We ran r2SCAN on the (01-15) facet of La2CoAlO6 (R-3) (NM calculation) (remark: may be polar) and found that its surface energy σ is 1.76 J/m². When Ba2BiNbO6 (Cmc2_1) (element: O, temperature: 1200, vacancies: 2) is calculated with PET-MAD corrected by LAK, by classical dynamics, the log₁₀ of the oxygen self-diffusion coefficient (or its upper limit) from molecular dynamics with a DFT-corrected interatomic potential at 1200 K with 2% of O sites vacant is -5.96 cm²/s, the log₁₀ of the MD-simulated 1200 K O ionic conductivity σ (O vacancy fraction 2%, DFT-corrected machine-learning potential, may be an upper limit) is -0.39 S/cm and the activation energy for O diffusion with 2% O vacancies from MD with a DFT-corrected potential is 0.55 eV. We ran r²SCAN+rVV10 on CuGa3Te5 (P213) and found that its net magnetic moment μ is 0.00 μB per atom. When Ti2MnCu2Cd2 (I4/mmm) is calculated with r2SCAN, the elastic shear modulus is 54 GPa and the Young modulus is 141 GPa. We ran r2SCAN on Ac2NiN (Cmcm) and found that its enthalpy of formation is -0.73 eV atom⁻¹. We ran r2SCAN on MgGaGeN3 (P3m1) and found that its bulk modulus is 168 GPa. When Co5Ga2C (Cmmm) is calculated with r2SCAN, the calculated density is 8.50 g/cm3, the decomposition energy (negative if stable) is 157 meV per atom, the cohesion energy is 4.55 eV atom⁻¹ and the Fermi-level density of states is 0.44 per eV per atom. We ran r²SCAN+U on CaY6Mn5O18 (P2_1) and found that its maximum atomic magnetic moment μ_max is 3.34 Bohr magnetons, its volume magnetization μ_0M is 0.64 T and its energy of the lowest non-ferromagnetic order relative to the ferromagnetic state is 4 meV per magnetic atom.